DFT results

Within RPBE, germanium dangling bond with two Ge neighbors and one O neighbor, near the interface between Ge(001) and SiO₂ (0.6 Å into the Ge from interface 1, total charge 0, reaction: Ge• + H2 → Ge-H + H) (remark: one path at one site in one model; the released atom ends up bonded, not free; not checked against measurements) is found to have a barrier for the forward reaction of 0.75 eV.
The reaction Si-O + HF → Si-F + H-O of one molecule with one Si-O bond in phosphosilicate glass with one P to eight Si (modelled as Si32P4O74) (at one 1.61 Å bond picked as typical, with the attacked Si bonded to 4 O, and the leaving O to 2 Si at an angle of 162° to the bond) was studied in r²SCAN+rVV10 (remark: the glass is a bond-switching model), where its change in zero-point energy on forming the prereaction complex from the gas-phase molecule and the empty glass equals 0.07 eV and its zero-point vibrational energy correction to the reaction energy (isolated molecule and bare glass as reactants) equals 0.11 eV.
The recoil ejection of F from the surface of initially bare Si(100), with buckled dimers (p(2×2)), then modified (added HF: 3.4 per nm²) (kick along the outward normal to the F atom, which has 1 F-Si bond to the surface and is outermost, 1.18 nm² cell at 0 K, one trajectory after a recoil of 6.819 eV) was studied in r²SCAN molecular dynamics, where its largest force drawing F back toward the surface equals 3.95 eV/Å, its upward displacement of the F atom at maximum force equals 0.53 angstrom, its exit angle relative to the surface normal as the fluorine breaks free equals 18 deg, its in-plane Ek of the F recoil as it escapes the surface equals 0.08 eV, its slab kinetic energy at the moment of F escape equals 0.32 eV and its maximum atomic displacement in the slab as the F atom clears the surface equals 0.44 angstrom.
Within r²SCAN-D4//ωB97X-D3(BJ), the gas-phase dissociation IrO(OH)2 → IrO(OH) + OH (remark: not checked against measurements) is found to have a ΔE_diss(0 K) of 3.23 eV.
Within harmonic transition-state theory on RPBE//rev-vdW-DF2, the reaction cyclo[CH2CHCHCHCHCH]* → C6H6* + H* on Si-terminated C49-TiSi2(021) (axes a < c < b) is found to have a log10 of the reverse rate constant in s⁻¹ at 300 °C, per site at unit coverages of 1.6.
Within HSE06 ΔSCF on r²SCAN+rVV10 geometries, a surface In atom (bonded to 5 O; 4.2 Å below the adsorbate-free surface's top heavy atom) beside reacted SiCl4 (split into Cl3Si (on O) and Cl (on Ga)) on amorphous InGaZnO₄ bearing 6.9 OH groups per square nanometer (at a coverage of 0.86/nm²) (remark: its lab check passed, but had no case like this; one small patch, and a learned potential made the glass; the surface is metastable, as it has a lower form; its calibration, in a metal, may not carry over; other products may be lower) is found to have an In 3d5/2 core-electron binding energy (CEBE) from the adsorbate-free substrate's vacuum level on a scale anchored to one measured line of 449.27 eV.
C on Al's site next to Y on Al's site in α-Al2O3 [R-3c] (charge +1, C1 symmetry, local vibrational mode: the 2nd highest of 3) was studied in DFT-r2SCAN (remark: its lab check passed, but had no case like this), where its mode frequency (harmonic) equals 1409 cm^-1 and its harmonic frequency with ¹³C substituted for ¹²C at the defect C atom equals 1368 cm^-1.
Within r²SCAN ΔSCF on r²SCAN+rVV10 geometries, a C atom (in C2H6N; bonded to 3 H and N; one of 2 alike) of reacted Sn(NMe2)4 (split into C6H18N3Sn (on Ru) and C2H6N (on Ru)) on Ru(0001), with a quarter layer of O in hcp hollows (2×2) (coverage 0.99 per nm²) (remark: its lab check passed, but had no case like this; other products may be lower) is found to have a C 1s core-level binding energy (CLBE, Fermi-level reference, aligned to one measured peak) of 284.73 eV.
Within DFT-HSE06, germanium dangling bond with two Ge neighbors and one O neighbor, near the interface between Ge(001) and Al₂O₃ (0.3 Å into the Ge from interface 2, the lower (001) face of Ge against Al2O3, total charge +1, reaction: among the atoms of Ge-H + H in a bond of the channel, a step that breaks Ge-H, Ge-H, Ge-H and O-Al and forms Ge-H, Ge-Ge and O-H) (remark: one path at one site in one model; not checked against measurements) is found to have a reaction energy of -2.22 eV.
F on O's site next to a vacancy of Ga in beta-Ga2O3 [C2/m] (charge 0, spin 1, on the Ga site with 4 O at a mean 1.84 Å and the O site with 3 Ga at a mean 1.91 Å, about C1 symmetry, nucleus: Ga with 4 O at 1.83 to 1.87 Å, 3.53 Å from the atom with the most spin) was studied in PBEsol on HSE06 geometries, where its ⁶⁹Ga quadrupole coupling constant equals -20.8 MHz and its ∫(ρ↑ − ρ↓) dV over the atom's Voronoi cell equals -0.003 electrons.
The reaction MoO2Cl2 → MoO2Cl* + Cl* at a full inhibitor layer of (dimethylamino)trimethylsilane (bound by SiMe3(NMe2) → SiC5H14N* + ½ H2; 1.8 per nm²) on bare Pt(111) slab (1.67 nm² surface unit cell) was studied in r²SCAN+rVV10 (remark: not checked against measurements), where its ΔETS (vs. separated reactants) equals -1.19 eV, its ETS(inhibited) − ETS(uninhibited), each at its best site equals 0.40 eV and its adsorbed-product state energy with respect to the isolated reactants equals -1.34 eV.
gaseous RuHF (name: fluorohydridoruthenium) was studied in binary-encounter-Bethe (BEB) theory on Hartree-Fock orbitals with an ωB97M-V threshold (remark: not checked against measurements; Hartree-Fock's electronic state may differ from DFT's; a ground state's spin is unsure), where its total electron-impact ionization cross section Q_ion(70 eV) equals 5.84 Å², its total electron-impact ionization cross section Q_ion(100 eV) equals 5.93 Å², its total electron-impact ionization cross section Q_ion(200 eV) equals 5.10 Å², its total electron-impact ionization cross section Q_ion(500 eV) equals 3.22 Å² and its total electron-impact ionization cross section Q_ion(1000 eV) equals 2.02 Å².
Within HSE06 on r²SCAN geometries, an O atom (bonded to 1 In and 3 Zn; 3.91 Å from the defect) at an O vacancy holding one H (charge +1; as H on metal; the missing O was bonded to 2 In and 2 Zn; nearest metals Zn at 2.2 Å, In at 2.2 Å, Zn at 2.6 Å, Zn at 2.6 Å and In at 2.7 Å) in amorphous indium gallium zinc oxide with an atomic ratio of In:Ga:Zn = 5:1:6 (remark: such values missed their lab check; a learned potential made the glass) is found to have an electric quadrupole coupling constant C_Q of the O-17 nucleus of 2.88 MHz.
Interstitial Pt in rhombohedral LaAlO3 [R-3c] was studied in DFT-r2SCAN (remark: the spin is unsure; a lower state may be missing), where its unpaired electron number in the q = +3 state equals 1, its unpaired electron number in the q = +2 state equals 0.0, its unpaired electron number in the q = 0 state equals 0.0 and its local magnetic moment on the Pt atom in charge state +3, within its PAW sphere equals 0.16 Bohr magnetons.
Within scalar-relativistic r²SCAN, an isolated neutral As–Tl atom pair (lowest-energy electronic state found) is found to have a HOMO energy at 2.4 Å of -4.71 eV.
Within ωB97M-V//ωB97X-D3(BJ), the gas-phase dissociation GaO2⁻ → GaO⁻ + O (remark: not checked against measurements) is found to have a dissociation energy (T = 0 K) of 4.42 eV.
In-doped, O-deficient tetragonal HfO₂ (P42/nmc) with In on 18.8% of cation sites and compensating vacancies on 4.69% of O sites (0 GPa, Hf₂₆In₆O₆₁ quasirandom supercell, single configuration) was studied in r²SCAN+rVV10 (remark: the tetragonal cell is distorted, and is tetragonal only on average), where its unit-cell volume per cation site equals 33.09 Å³.
The 11 O atoms (those within 4 Å of the defect) at an O vacancy (charge 0; the missing O was bonded to 4 Zn; nearest metals Zn at 1.4 Å, Zn at 1.7 Å, Zn at 2.1 Å, Zn at 2.5 Å and Zn at 3.6 Å) in In-Zn-O in the amorphous phase (In:Zn at. ratio 1:5) was studied in DFT-r2SCAN (remark: not checked against measurements; a learned potential made the glass), where its initial-state contribution to the mean oxygen 1s binding-energy shift from the same atoms in the absence of the defect equals 0.18 eV.
gaseous Ir(CO)3(NO) (name: tricarbonyl(nitrosyl)iridium) was studied in B2GP-PLYP-D3(BJ)//ωB97X-D3(BJ) (remark: not checked against measurements), where its vertical IP equals 9.40 eV, its adiabatic IE equals 8.68 eV and its vertical electron affinity (VEA) equals 0.14 eV.
Within DD-RSH-CAM, Cr on Al's site in GaAl7N8 [Cm] (an ordered alloy, on the 4b site with 4 N neighbours at a mean 1.89 Å) (remark: this method missed its lab check) is found to have a most positive stable charge of 1 e.
an isolated neutral Al–Se atom pair (lowest-lying state found, central collision (b = 0), energy in the centre-of-mass frame) was studied in scalar-relativistic LDA (remark: not checked against measurements), where its minimum approach distance at an energy of 1 eV equals 1.617 angstrom, its minimum approach distance at an energy of 3 eV equals 1.559 angstrom, its minimum approach distance at an energy of 10 eV equals 1.422 angstrom, its minimum approach distance at an energy of 30 eV equals 1.212 angstrom, its minimum approach distance at an energy of 100 eV equals 0.925 angstrom and its minimum approach distance at an energy of 1000 eV equals 0.4801 angstrom.
the gas-phase reaction GeEt4 + HF → GeEt3F + C2H6 was studied in PBE0-D3(BJ), where its magnitude of the imaginary frequency at the transition state equals 781 cm^-1, its d(F-H) of the breaking bond in the transition state equals 1.293 angstrom, its d(Ge-C) of the breaking bond in the transition state equals 2.370 angstrom, its length of the incipient C-H bond at the first-order saddle point equals 1.266 angstrom and its length of the incipient Ge-F bond at the first-order saddle point equals 2.251 angstrom.
An O atom (neighbours Zn at 2.01 Å (which has 5 O), In at 2.17 Å (5 O), In at 2.23 Å (6 O), In at 2.31 Å (6 O); 3.99 Å from the defect) at interstitial H (charge -1; as H on metal; nearest metals In at 2.0 Å, In at 2.0 Å, In at 2.7 Å, In at 3.1 Å and In at 3.2 Å) in In-Zn-O in the amorphous phase (In:Zn at. ratio 5:1) was studied in LAK ΔSCF on r²SCAN geometries (remark: not checked against measurements; a learned potential made the glass; usually not the lowest form at this charge; includes a lasting rearrangement of the glass; without the cell's charged background, about 0.2 eV higher per unit of positive charge), where its ΔBE(O 1s) relative to the O mean in the defect-free film equals -0.50 eV.
Interstitial Mo in monoclinic HfO2 [P21/c] (charge +2, spin 1, about Ci symmetry, nucleus: Mo with 6 O at 2.05 to 2.37 Å and 2 Hf at 2.56 Å, part of the defect and with the most spin) was studied in DFT-HSE06 (remark: transition-metal guests' couplings missed their lab check; the ground state is unsure; the orbital term is left out, and may be large), where its smallest-magnitude principal component of the molybdenum-95 hyperfine interaction equals 43.6 MHz, its ⁹⁵Mo principal hyperfine coupling constant of intermediate magnitude equals 62.8 MHz, its largest-magnitude principal value of the ⁹⁵Mo hyperfine tensor equals 90.8 MHz and its core spin-polarisation contribution to A_iso(⁹⁵Mo) equals 15.1 MHz.